DFT results

When RbAl2PS6 in I4cm is calculated with r²SCAN, the total magnetic moment per atom is 0.00 μ_B/atom.